{"compound": "CoRh2Te2", "space_group": "#72", "method": "DFT (r2SCAN)", "cobalt 3d occupation number per atom": 7.9, "centre of gravity of the occupied Co 3d states with respect to the Fermi energy [eV]": -1.92, "rhodium 4d occupation number per atom": 8.4, "centre of gravity of the occupied Rh 4d states with respect to the Fermi energy [eV]": -2.43, "tellurium 5s occupation number per atom": 1.7, "centre of gravity of the occupied Te 5s states with respect to the Fermi energy [eV]": -12.61}
{"compound": "BaPdP", "space_group": "P213", "method": "DFT (r2SCAN)", "barium 5p occupation number per atom": 6.0, "centre of gravity of the occupied Ba 5p states with respect to the Fermi energy [eV]": -13.69, "palladium 4d occupation number per atom": 9.3, "centre of gravity of the occupied Pd 4d states with respect to the Fermi energy [eV]": -3.43, "phosphorus 3p occupation number per atom": 4.2, "centre of gravity of the occupied P 3p states with respect to the Fermi energy [eV]": -3.09}
{"compound": "LaPtAl4Ge2", "space_group": "#166", "method": "DFT (r2SCAN)", "aluminum 3p occupation number per atom": 2.0, "centre of gravity of the occupied Al 3p states with respect to the Fermi energy [eV]": -4.05, "germanium 4s occupation number per atom": 1.3, "centre of gravity of the occupied Ge 4s states with respect to the Fermi energy [eV]": -8.73, "germanium 4p occupation number per atom": 3.1, "centre of gravity of the occupied Ge 4p states with respect to the Fermi energy [eV]": -2.75}
{"compound": "AlZr6N4", "space_group": "#63", "method": "DFT (r2SCAN)", "aluminum 3p occupation number per atom": 2.3, "centre of gravity of the occupied Al 3p states with respect to the Fermi energy [eV]": -2.33, "zirconium 4d occupation number per atom": 2.7, "centre of gravity of the occupied Zr 4d states with respect to the Fermi energy [eV]": -3.10, "nitrogen 2p occupation number per atom": 4.1, "centre of gravity of the occupied N 2p states with respect to the Fermi energy [eV]": -5.13}
{"compound": "CaYIr4", "space_group": "F-43m", "method": "DFT (r2SCAN)", "yttrium 4d occupation number per atom": 2.1, "centre of gravity of the occupied Y 4d states with respect to the Fermi energy [eV]": -2.84, "iridium 5d occupation number per atom": 8.0, "centre of gravity of the occupied Ir 5d states with respect to the Fermi energy [eV]": -2.88}
{"compound": "Tl2Ni(H2P2O7)2·2H2O", "space_group": "#2", "method": "r²SCAN+U+rVV10", "thallium 6s occupation number per atom": 1.9, "occupied Tl 6s band centre relative to the VBM [eV]": -2.06, "thallium 6p occupation number per atom": 0.4, "occupied Tl 6p band centre relative to the VBM [eV]": -3.32, "nickel 3d occupation number per atom": 8.2, "occupied Ni 3d band centre relative to the VBM [eV]": -1.76}
{"compound": "TiCoRhCu", "space_group": "Pmmm", "method": "DFT (r2SCAN)", "copper 3d occupation number per atom": 9.6, "centre of gravity of the occupied Cu 3d states with respect to the Fermi energy [eV]": -3.54}
{"compound": "EuTc(PO4)2", "space_group": "#12", "method": "DFT (r2SCAN)", "europium 5d occupation number per atom": 0.8, "centre of gravity of the occupied Eu 5d states with respect to the Fermi energy [eV]": -6.05, "europium 4f occupation number per atom": 6.7, "centre of gravity of the occupied Eu 4f states with respect to the Fermi energy [eV]": -0.43, "technetium 4d occupation number per atom": 4.9, "centre of gravity of the occupied Tc 4d states with respect to the Fermi energy [eV]": -4.38}
{"compound": "Rb2Sn2(NH3)", "space_group": "#14", "method": "r²SCAN+rVV10", "nitrogen 2p occupation number per atom": 4.3, "occupied N 2p band centre relative to the VBM [eV]": -6.98, "hydrogen 1s occupation number per atom": 0.5, "occupied H 1s band centre relative to the VBM [eV]": -8.82}
{"compound": "ZnTe6O13", "space_group": "#148", "method": "DFT (r2SCAN)", "zinc 3d occupation number per atom": 9.9, "occupied Zn 3d band centre relative to the VBM [eV]": -4.29, "tellurium 5s occupation number per atom": 1.4, "occupied Te 5s band centre relative to the VBM [eV]": -8.21, "tellurium 5p occupation number per atom": 1.9, "occupied Te 5p band centre relative to the VBM [eV]": -4.42}
{"compound": "Cu2CoBr5", "space_group": "#8", "method": "r²SCAN+U+rVV10", "copper 3d occupation number per atom": 9.6, "centre of gravity of the occupied Cu 3d states with respect to the Fermi energy [eV]": -1.79, "cobalt 3d occupation number per atom": 7.3, "centre of gravity of the occupied Co 3d states with respect to the Fermi energy [eV]": -4.25, "bromine 4p occupation number per atom": 5.5, "centre of gravity of the occupied Br 4p states with respect to the Fermi energy [eV]": -2.99}
{"compound": "Ag4HgGe2S7", "space_group": "Cc", "method": "DFT (r2SCAN)", "silver 4d occupation number per atom": 9.8, "occupied Ag 4d band centre relative to the VBM [eV]": -2.98, "mercury 5d occupation number per atom": 9.9, "occupied Hg 5d band centre relative to the VBM [eV]": -6.79, "germanium 4s occupation number per atom": 1.2, "occupied Ge 4s band centre relative to the VBM [eV]": -10.52}
{"compound": "K2ZnF4", "space_group": "I4/mmm", "method": "DFT (r2SCAN)", "potassium 3p occupation number per atom": 6.0, "occupied K 3p band centre relative to the VBM [eV]": -10.94, "zinc 3d occupation number per atom": 10, "occupied Zn 3d band centre relative to the VBM [eV]": -3.20, "fluorine 2p occupation number per atom": 5.8, "occupied F 2p band centre relative to the VBM [eV]": -2.42}
{"compound": "FrGdSe4", "space_group": "P4/nbm", "method": "r²SCAN+rVV10", "gadolinium 5d occupation number per atom": 1.9, "gadolinium 4f occupation number per atom": 7.1, "occupied Gd 4f band centre relative to the VBM [eV]": -5.29, "selenium 4p occupation number per atom": 4.5, "occupied Se 4p band centre relative to the VBM [eV]": -3.04}
{"compound": "CsCu2TaSe4", "space_group": "Ama2", "method": "r²SCAN+rVV10", "cesium 5p occupation number per atom": 6.0, "occupied Cs 5p band centre relative to the VBM [eV]": -8.33, "copper 3d occupation number per atom": 9.7, "occupied Cu 3d band centre relative to the VBM [eV]": -2.12, "tantalum 5d occupation number per atom": 3.9, "selenium 4p occupation number per atom": 4.7}
{"compound": "Rb2Ga2Sb2O7", "space_group": "#164", "method": "DFT (r2SCAN)", "rubidium 4p occupation number per atom": 6.0, "occupied Rb 4p band centre relative to the VBM [eV]": -8.98, "gallium 4s occupation number per atom": 0.5, "occupied Ga 4s band centre relative to the VBM [eV]": -5.47, "gallium 4p occupation number per atom": 0.8, "occupied Ga 4p band centre relative to the VBM [eV]": -3.09}